Within r2SCAN molecular dynamics, the recoil ejection of I from the surface of H-capped Si(111) (one H per first-layer Si) functionalized with 2.6 I per nm² by displacement of H (kick along the outward normal to the I atom, which has 1 I-Si bond to the surface and is outermost, 1.15 nm² cell at 0 K, one trajectory after a recoil of 4.287 eV) is found to have an out-of-plane kinetic energy of the iodine atom at 20.59 fs of 3.60 eV, an out-of-plane kinetic energy of the iodine atom at 44.79 fs of 2.54 eV, an out-of-plane kinetic energy of the iodine atom at 73.39 fs of 1.58 eV, an out-of-plane kinetic energy of the iodine atom at 108.59 fs of 0.86 eV and an out-of-plane kinetic energy of the iodine atom at 159.19 fs of 0.56 eV.